Computed values

According to rVV10, ScZrBi (P4/nmm) has a formation energy of -0.44 eV/atom. According to MACE-MPA-0 (machine-learned potential), ordered Ba0.5Ca0.5NiSi (P4mm) has a formation energy of -0.50 eV/atom.